Within DFT (r2SCAN), Ta2W4Ga5B3 (C2) (remark: doubtful: the cell and its end members may not have kept one structure) is found to have an alloy formation enthalpy from the Immm parent compounds TaW2B4 and TaW2Ga4 of 265.4 meV/atom.